Simulation summary

compound & symmetry & functional & computed absorption onset relative to the band gap [eV] & direct absorption onset at α = 10 μm⁻¹ [eV] & optical absorption coefficient for vertical transitions at a wavelength of 589 nm [per μm] & theoretical maximum power conversion efficiency of a 0.5 μm thick solar cell from direct absorption [%] \\
\hline
RbCu(SO4)2 & P-1 & r2SCAN shifted to the HSE06 gap & 0.03 & 2.29 & 0.00 & 18.3 \\